According to DFT (r2SCAN), Li2MgHgN2 in R3m has a formation energy per atom of -0.26 eV per atom.

According to PET-OMAD-S (machine-learned potential), Sc3AlB8 in P6/mmm has a formation energy per atom of -0.71 eV per atom.

According to DFT (r2SCAN), ZnHgMg₂S₄ in I4̄2m has a formation energy per atom of -1.13 eV per atom.

At the DFT-PBEsol level, Mn₂BaSbAs in I4mm (remark: not the ground state) shows a formation energy per atom of -0.42 eV per atom.

At the DFT (LDA) level, In5GaSe6 in Cm shows a formation energy per atom of -0.48 eV per atom.

At the DFT-PBEsol level, GaCo₂Al in Fm3̄m shows a formation energy per atom of -0.48 eV per atom.

According to hybrid DFT (HSE06), CuPtMoTi in Pmmm (remark: doubtful: it includes the strain energy of another functional's geometry) has a formation energy per atom of -0.29 eV per atom.

According to hybrid DFT (HSE06), Ti8Mo2NiPd in I4/mmm (remark: doubtful: it includes the strain energy of another functional's geometry) has a formation energy per atom of -0.14 eV per atom.